Simulation summary

ordered Sn0.2Ge0.8Te in No. 8, Ge(Te)^{0} (site 4 of 5), 30-site supercell, all Δμ = 0 relative to the elemental phases
functional: PBE
remark: doubtful: it includes the strain energy of another functional's geometry
defect formation energy: 1.1 eV

Mo2 S3 Se3 W1 in No. 8, 2D form, 2-layer
functional: PBE+D3(BJ)
remark: doubtful
CBM effective mass: 0.78 m0

ordered Al0.75Ga0.25As in No. 221
functional: SCAN
density of states within about 0.4 eV of the Fermi energy: 0.381 states/eV per atom

ordered K0.5Na0.5SbO3 in No. 146, K(i)^{0}, 30-site supercell, all Δμ = 0 relative to the elemental phases
functional: PBE+D3(BJ)
remark: doubtful: it includes the strain energy of another functional's geometry
defect formation energy: -0.9 eV